Calculated properties

PBE+D3(BJ) run on Sn5S8Se2 (space group P3m1) finished: ΔH_f = -0.5 eV per atom
GGA-PBE run on sodium silver hydride (NaAg3H4) (space group No. 47) finished: ΔH_f = 0.2 eV per atom
r²SCAN run on intermetallic CaSnBi2 (space group No. 123) finished: electronic DOS in a window of about ±0.2 eV centered on the Fermi energy = 0.496 states/eV per atom
SevenNet-0 (machine-learned potential) run on intermetallic AuIn3 (space group No. 136) finished: bulk elastic modulus = 38 GPa
GGA-PBE run on Fe2OF3 (space group No. 63), +1% (001) biaxial strain (remark: not the ground state) finished: lattice constant a = 7.145 Å, b-axis lattice constant = 6.705 Å, unit cell dimension c = 6.118 Å, volumetric mass density = 4.185 g/cm3, mean distance to the closest neighbouring atom = 2.009 Å, minimum distance from Fe to its nearest neighbors = 1.906 Å
r²SCAN run on InBP2 (space group No. 156) finished: volume per atom = 18 Å³/atom
GGA-PBEsol run on cubic calcium zirconate (space group No. 221) finished: computed electronic band gap = 3.3 eV
LDA run on Al2NCl (space group No. 156), under 8 GPa finished: computed electronic band gap = 0.0 eV
MACE-MPA-0 (machine-learned potential) run on LiZn (space group P4/mmm) finished: configurational energy (Fd-3m ordering taken as zero) = 63.51 meV atom⁻¹
GGA-PBEsol run on tin titanium oxide (SnTi3O8) (space group No. 156) (remark: doubtful) finished: ΔH_f = -2.6 eV per atom
PBE0@PBE run on intermetallic SrMg2Bi2 (space group No. 164), [11-20] axis strained uniaxially by -1.2% finished: computed electronic band gap = 1.7 eV
GGA-PBEsol run on C14 Laves phase TiFe2, [11-20] axis strained uniaxially by +1% finished: lattice constant a = 4.634 Å, unit cell dimension c = 7.607 Å, volumetric mass density = 7.443 g/cm3, mean distance to the closest neighbouring atom = 2.422 Å, minimum distance from Fe to its nearest neighbors = 2.257 Å, longest Fe bond length in the first coordination shell = 2.400 Å [experimental value: unstrained TiFe2 (MgZn2 type (C14), P63/mmc): a = 4.76, c = 7.831 Å (X-ray diffraction)]
PET-OMAD-S (machine-learned potential) run on indium gallium aluminum antimonide (In2GaAlSb4) (space group No. 6), (100) biaxial strain, ε_∥ = +1.6%, ε_⊥ = 0 finished: strain energy = 4.839 meV atom⁻¹, average of the two in-plane principal stresses (tension taken as positive) = 1.481 GPa
PBE+D3(BJ) run on Bi2Sb4Se2Te7 (space group C2/m), +0.8% uniaxial strain along [010] finished: strain energy = 0.296 meV atom⁻¹, axial stress under uniaxial loading (tensile positive) = 0.430 GPa
PBE+D3(BJ) run on TiPt3SSe7 (space group No. 156), +1.2% (11-20) biaxial strain finished: magnetic moment = 0.0 μ_B/atom
revTPSS run on intermetallic TaW4Ru3 (space group No. 123) finished: electronic DOS in a window of about ±0.2 eV centered on the Fermi energy = 0.876 states/eV per atom
GGA-PBEsol run on In2GeSiO7 (space group No. 8) finished: minimum distance from O to its nearest neighbors = 1.613 Å, longest O bond length in the first coordination shell = 1.761 Å
GGA-PBE run on In5GaSb6 (space group C2/m), at 1 GPa finished: volume per atom = 28 Å³/atom
r²SCAN run on Zn5SeTe4 (space group Imm2) finished: ΔH_f = -0.6 eV per atom
GGA-PBEsol run on lanthanum zinc vanadium oxide (La2ZnVO6) (space group No. 123), lattice parameters set to Nd2ZnVO6 values (remark: doubtful) finished: electronic DOS in a window of about ±0.2 eV centered on the Fermi energy = 0.303 states/eV per atom
r²SCAN run on scandium barium tantalum oxide (ScBa2TaO6) (space group No. 38) finished: volumetric mass density = 7.012 g/cm3, mean distance to the closest neighbouring atom = 2.152 Å, lattice constant a = 8.316 Å, b-axis lattice constant = 5.825 Å, unit cell dimension c = 5.833 Å, ⟨d_NN⟩ (Ba site, 3-fold coordination) = 2.802 Å
r²SCAN run on Sc2Ta2Al3GaSi4 (space group C2), -3% biaxial strain in the (001) plane finished: electronic DOS in a window of about ±0.4 eV centered on the Fermi energy = 0.587 states/eV per atom
r²SCAN run on wurtzite beryllium selenide (space group No. 186) finished: bulk elastic modulus = 80 GPa [experimental value: BeSe (F-43m): bulk modulus 92.2 GPa]
GGA-PBEsol run on tantalum niobium oxide (TaNbO5) (space group No. 31), -1.5% (001) biaxial strain finished: strain energy = 6.748 meV atom⁻¹, average of the two in-plane principal stresses (tension taken as positive) = -5.184 GPa